Sr2CaWO6 (P21/c); HSE06, corrected for spin-orbit coupling; E_form -2.84 eV/atom
RbOs₂O₆ beta-pyrochlore; HSE06+D3; m_spin(Os) 1.19 Bohr magnetons